With r²SCAN, we obtain for the (100) Zn2AlO2N surface (space group Pca2_1) a surface formation energy of 1.51 J/m2. With r²SCAN+U, we obtain for the (110) surface of Bi2NiO6 (space group P42/mnm) a surface formation energy of 0.94 J/m2. Calculations on the (100) TlAgS surface (space group Pnma) with r²SCAN yield a surface formation energy of 0.22 J/m2. With LDA, we obtain for the (001) La4Ni3Ir surface (space group Pmm2) (treated as non-magnetic) a surface formation energy of 0.76 J/m2. With r²SCAN, we obtain for the (130) DyHf4N6 surface (space group Cmcm) a surface formation energy of 1.70 J/m2. Calculations on the (110) S12A7 surface (space group I-4) with r²SCAN (remark: perhaps lowered by a distortion) yield a surface formation energy of 1.10 J/m2. Calculations on the (20-1) surface of Ag2HgGeSe2S2 (space group C2) with r²SCAN (remark: perhaps lowered by a distortion) yield a surface formation energy of 0.31 J/m2. With r²SCAN, we obtain for the (0001) rhombohedral BiAlO3 surface (space group R3c) a surface formation energy of 1.14 J/m2. With r²SCAN+rVV10, we obtain for the (010) Y2ReC2 surface (space group Pnma) a surface formation energy of 1.67 J/m2. Calculations on the (10-1) Cd2InBi5 surface (space group C2/m) with RPBE (remark: perhaps lowered by a distortion) yield a surface formation energy of 0.06 J/m2. Calculations on the (20-21) Zr2Ge surface (space group P-62m) with r²SCAN yield a surface formation energy of 1.88 J/m2. Calculations on the (012) Ca3Zn3Ga8 surface (space group Immm) with r²SCAN yield a surface formation energy of 0.80 J/m2. With r²SCAN, we obtain for the (110) surface of Zr2TiAl (space group Fm-3m) a surface formation energy of 1.75 J/m2. Calculations on the (100) calcium scandium oxide surface (space group Fd-3m) with r²SCAN+U+rVV10 yield a surface formation energy of 1.27 J/m2. Calculations on the (100) AcTe surface (space group Fm-3m) with LDA yield a surface formation energy of 0.50 J/m2. Calculations on the (112) Na2MgGeO4 surface (space group I-4) with r²SCAN yield a surface formation energy of 1.16 J/m2.